Calculated properties

- Hf₄S₃Te₄Se, 2D sheet: SevenNet-l3i5 (machine-learned potential) mixing enthalpy ΔH_mix with respect to Hf₄S₃Se₅ and Hf₄S₃Te₅ in the same 2D structure -4.863 meV atom⁻¹
- Hf₄S₃Te₃Se₂, 2D sheet: SevenNet-l3i5 (machine-learned potential) mixing enthalpy ΔH_mix with respect to Hf₄S₃Se₅ and Hf₄S₃Te₅ in the same 2D structure 0.388 meV atom⁻¹